Computed values

With DFT-r2SCAN, we obtain for a neutral Li vacancy in Cl$_{6}$Fr$_{2}$InLi [No. 225] (periodic cell with 40 atoms) (remark: doubtful) a net magnetic moment of the simulation cell (spin only) of 0.991 Bohr magnetons. With DFT-HSE06, we obtain for a substitutional Sn impurity at the Ga site in GaLiSe$_{4}$Zn$_{2}$ [No. 121] (1 out of 4) (remark: doubtful) a net magnetic moment of the simulation cell (spin only) of 0.500 Bohr magnetons and a maximum local spin moment of 0.093 Bohr magnetons. Calculations on a substitutional P impurity at the Te site in CdS$_{2}$TeZn$_{2}$ [No. 44] (1 out of 5) with DFT (LDA) (remark: doubtful) yield a net magnetic moment of the simulation cell (spin only) of 0.246 Bohr magnetons and a maximum local spin moment of 0.107 Bohr magnetons. With DFT-HSE06, we obtain for a substitutional S impurity at the F site in FH$_{3}$K$_{4}$ [No. 221] (1 out of 4) a net magnetic moment of the simulation cell (spin only) of 1 Bohr magnetons. With DFT-PBEsol, we obtain for a substitutional Ga impurity at the Al site (site 1 of 2) in Al$_{3}$Mn [No. 139] (1 out of 27) a net magnetic moment of the simulation cell (spin only) of 15.68 Bohr magnetons and a maximum local spin moment of 1.855 Bohr magnetons. With DFT-r2SCAN, we obtain for a substitutional Mn impurity at the vanadium site in AlO$_{6}$Sc$_{2}$V [No. 146] (1 out of 4) a net magnetic moment of the simulation cell (spin only) of 10 Bohr magnetons and a maximum local spin moment of 4.041 Bohr magnetons. Calculations on a substitutional Ta impurity at the W site (site 1 of 3) in Se$_{2}$W [No. 187] (1 out of 12) with rVV10 (remark: doubtful) yield a net magnetic moment of the simulation cell (spin only) of 0.191 Bohr magnetons and a maximum local spin moment of 0.039 Bohr magnetons. Calculations on a substitutional Ra impurity at the La site in FeLa$_{2}$LiO$_{6}$ [No. 148] (1 out of 8) with DFT-PBEsol (remark: not the ground state) yield a net magnetic moment of the simulation cell (spin only) of 13 Bohr magnetons and a maximum local spin moment of 2.204 Bohr magnetons. With PBEsol+SOC, we obtain for the neutral Se self-interstitial in Cr$_{5}$NaSe$_{8}$ [No. 12] (periodic cell with 28 atoms) a net magnetic moment of the simulation cell (spin only) of 30 Bohr magnetons, a maximum local spin moment of 3.041 Bohr magnetons and a largest single-atom μ$_{orb}$ (magnitude) of 0.005 Bohr magnetons. With DFT (LDA), we obtain for a substitutional Ni impurity at the Si site in CN$_{4}$Si$_{2}$ [No. 41] (12.5% Ni-doped) a net magnetic moment of the simulation cell (spin only) of 3.997 Bohr magnetons and a maximum local spin moment of 1.698 Bohr magnetons. With HLE17, we obtain for a neutral N vacancy (next to 3 Sc and 3 Y) in N$_{2}$ScY [No. 164] (periodic cell with 48 atoms) (remark: doubtful) a net magnetic moment of the simulation cell (spin only) of 0.006 Bohr magnetons and a maximum local spin moment of 0.000 Bohr magnetons. With r2SCAN+D3(BJ), we obtain for a substitutional Sb impurity at the Ti site in ordered Hf$_{0.8}$Ti$_{0.2}$S$_{2}$ [No. 164] (1 out of 4) (remark: doubtful: the moment doesn't fit the electron count, so bands are partly filled on this k-mesh) a net magnetic moment of the simulation cell (spin only) of 0.778 Bohr magnetons and a maximum local spin moment of 0.119 Bohr magnetons. With PBEsol+SOC, we obtain for a substitutional Fe impurity at the Ge site (site 1 of 2) in Ge$_{2}$NbO$_{8}$Y [No. 119] (1 out of 6) (remark: doubtful) a net magnetic moment of the simulation cell (spin only) of 3.997 Bohr magnetons. Calculations on Pd substituting for Mg (site 1 of 2) in beta-MgMoO4 [C2/m] (1 in 4) with PBEsol+SOC yield a net magnetic moment of the simulation cell (spin only) of 1.989 Bohr magnetons, a maximum local spin moment of 1.237 Bohr magnetons and a largest single-atom μ$_{orb}$ (magnitude) of 0.190 Bohr magnetons. Calculations on a substitutional Hg impurity at the Cu site in a sheet of CuC$_{4}$N$_{2}$H$_{4}$Cl$_{2}$ (1 out of 4) with r2SCAN+D3(BJ)-ATM yield a net magnetic moment of the simulation cell (spin only) of 3 Bohr magnetons and a maximum local spin moment of 0.621 Bohr magnetons. With DFT-r2SCAN, we obtain for a substitutional Ag impurity at the In site in CdIn$_{2}$O$_{4}$ [No. 141] (1 out of 8) a net magnetic moment of the simulation cell (spin only) of 1.999 Bohr magnetons and a maximum local spin moment of 0.705 Bohr magnetons. With r2SCAN+rVV10, we obtain for a substitutional Pt impurity at the Pd site (next to 5 Mn and 9 Pd) in Mn$_{2}$Pd$_{3}$ [No. 139] (16.7% Pt-doped) (remark: not the ground state) a net magnetic moment of the simulation cell (spin only) of 18.54 Bohr magnetons and a maximum local spin moment of 4.212 Bohr magnetons. With mTASK, we obtain for a substitutional Te impurity at the As site in AsSbSr$_{3}$ [No. 59] (1 out of 6) a net magnetic moment of the simulation cell (spin only) of 0.977 Bohr magnetons and a maximum local spin moment of 0.050 Bohr magnetons. Calculations on a substitutional S impurity at the F site in CuF$_{3}$ [No. 167] (1 out of 24) with DFT-HSE06 yield a net magnetic moment of the simulation cell (spin only) of 3 Bohr magnetons and a maximum local spin moment of 1.209 Bohr magnetons. With DFT-PBEsol, we obtain for a substitutional K impurity at the Sr site in scheelite-type MoO$_{4}$Sr (1 out of 8) (remark: doubtful: the moment doesn't fit the electron count, so bands are partly filled on this k-mesh) a net magnetic moment of the simulation cell (spin only) of 0.719 Bohr magnetons and a maximum local spin moment of 0.038 Bohr magnetons. Calculations on In substituting for Ti in Rb2TiBr6 [Fm-3m] (1 in 4) with N12 (remark: doubtful) yield a net magnetic moment of the simulation cell (spin only) of 0.496 Bohr magnetons and a maximum local spin moment of 0.038 Bohr magnetons. With DFT-r2SCAN, we obtain for a neutral Sn vacancy (site 1 of 2) in HfSn3O8 [Immm] (24-atom cell) a net magnetic moment of the simulation cell (spin only) of 4 Bohr magnetons and a maximum local spin moment of 0.693 Bohr magnetons. With DFT-r2SCAN, we obtain for a substitutional Cd impurity at the Ga site (site 1 of 3) in ordered Ga$_{0.5}$Al$_{0.5}$As [No. 156] (1 out of 12) (remark: doubtful: the moment doesn't fit the electron count, so bands are partly filled on this k-mesh) a net magnetic moment of the simulation cell (spin only) of 0.556 Bohr magnetons and a maximum local spin moment of 0.069 Bohr magnetons. Calculations on a substitutional Bi impurity at the Se site (site 1 of 2) in ordered Hf$_{0.25}$Zr$_{0.75}$S$_{1.5}$Se$_{0.5}$ [No. 8] (12.5% Bi-doped) with r2SCAN+rVV10 (remark: doubtful: the moment doesn't fit the electron count, so bands are partly filled on this k-mesh) yield a net magnetic moment of the simulation cell (spin only) of 0.667 Bohr magnetons and a maximum local spin moment of 0.227 Bohr magnetons. Calculations on a neutral Br vacancy (4-fold site) in KLiBr2 [Cmcm] (32-atom cell) with rev-vdW-DF2 yield a net magnetic moment of the simulation cell (spin only) of 1.001 Bohr magnetons and a maximum local spin moment of 0.032 Bohr magnetons. With rev-vdW-DF2, we obtain for a substitutional Ga impurity at the vanadium site in MoSe$_{2}$Te$_{2}$V [No. 187] (1 out of 4) (remark: doubtful) a net magnetic moment of the simulation cell (spin only) of 3.502 Bohr magnetons. Calculations on a substitutional Pb impurity at the Bi site (site 3 of 3) in BiO$_{4}$Te [No. 1] (1 out of 8) with DFT-PBEsol (remark: doubtful) yield a net magnetic moment of the simulation cell (spin only) of 0.333 Bohr magnetons and a maximum local spin moment of 0.056 Bohr magnetons. With DFT-PBEsol, we obtain for a substitutional Si impurity at the P site in AgO$_{7}$P$_{2}$Sc [No. 5] (1 out of 6) a net magnetic moment of the simulation cell (spin only) of 1 Bohr magnetons and a maximum local spin moment of 0.218 Bohr magnetons. With DFT-PBEsol, we obtain for Pd substituting for Mg in MgVO3 [Cmcm] (1 in 6) a net magnetic moment of the simulation cell (spin only) of 4 Bohr magnetons and a maximum local spin moment of 0.617 Bohr magnetons. Calculations on a substitutional Er impurity at the Mg site in zinc-blende MgSe (1 out of 27) with DFT-r2SCAN (remark: doubtful) yield a net magnetic moment of the simulation cell (spin only) of 2.642 Bohr magnetons and a maximum local spin moment of 2.441 Bohr magnetons. Calculations on neutral antisite Al on the S sublattice (site 2 of 3) in AlLi$_{5}$S$_{4}$ [No. 11] (periodic cell with 40 atoms) with DFT-PBEsol yield a net magnetic moment of the simulation cell (spin only) of 1 Bohr magnetons and a maximum local spin moment of 0.219 Bohr magnetons. With HSEsol, we obtain for a substitutional Sc impurity at the Nb site in Co$_{2}$Nb [No. 227] (1 out of 8) (remark: doubtful) a net magnetic moment of the simulation cell (spin only) of 31.32 Bohr magnetons and a maximum local spin moment of 2.170 Bohr magnetons.